Computed values

PET-MAD-S 1.6 (machine-learned potential) predicts that NiAgPd2In2 (space group P3m1, no. 156) (-1% biaxial strain in the (11-20) plane) has an energy relative to the unstrained cell of 2.104 meV/atom and a mean in-plane stress, positive in tension of -2.111 GPa. r²SCAN predicts that ordered Sn1.5Si1.5P4 (space group Pm, no. 6) has a reflectance at 589 nm of 39.35 %, a refractive index at 589 nm of 4.106, an extinction coefficient at 589 nm of 1.005, a refractive index at 193 nm of 1.524 and an extinction coefficient at 193 nm of 2.470. HSE gives Mg3Y4Ga (space group P4/mmm, no. 123) (+4.5% biaxial strain in the (001) plane) a computed band gap of 0.0 eV. BEEF-vdW predicts that AgNiF4 (space group P21/c, no. 14) (spins up-up-down-down) has a net magnetic moment of 0.0 μB per atom. GGA-PBEsol predicts that Nb6Cr2Sn (space group Imm2, no. 44) has a density of states within about 0.2 eV of the Fermi level of 1.025 states/eV per atom. SevenNet-0 (machine-learned potential) predicts that PtCu2Te6 (space group P-31m, no. 162) (remark: without LO-TO splitting) has a highest zone-center phonon frequency of 143 cm⁻¹. r²SCAN gives Hf2CoSi2 (space group C2/m, no. 12) a density of states within about 0.2 eV of the Fermi level of 0.600 states/eV per atom. SevenNet-0 (machine-learned potential) gives Nd2MnO4 (space group I4/mmm, no. 139) a volume of 14 Å³ per atom.